Calculated properties

| Crystal | Space group | Case | Functional | Calculated Eg [eV] |
|---|---|---|---|---|
| Sr2Ca3Ni2 | C2/m | on the lattice of Sr2Ca3Pt2 | optB86b-vdW | 0.00 |
| Ba2Pd2Ag | C2/c, #15 | - | DFT (PBEsol) | 0.00 |